Within MACE-MPA-0 (machine-learned potential), HgIn2PbI3Cl (P1) (P1 order with 40% unlike pairs) is found to have a B_0 of 8 GPa.

Within PBEsol, Sr2CdZnO2Se2 (P3m1) (on the lattice of Sr2CdZnO2S2) is found to have a B_0 of 83 GPa.